Calculations on TiMn2 [R-3m] (double counting: fixed, kelvin: 600) with PBEsol+DMFT at 600 K with a fixed double counting yield a DMFT magnetic-ion character of the band-edge states (lesser of the two edge values, 0 if there is no gap or a broad band defines it) of 0.0 %.

With r2SCAN+rVV10, we obtain for Li2CrO2 [Immm] a magnetic moment of 0.00 μ_B/atom.

With HSE06, we obtain for Mg3BeS4 [P-43m] a formation enthalpy of -1.42 eV per atom.

With r²SCAN, we obtain for LiTaS2 [R3m] a density of 6.67 g cm⁻³, a decomposition energy ΔE_d (compound minus competing phases) of 17 meV atom⁻¹ and a cohesive energy of the solid of 5.29 eV per atom.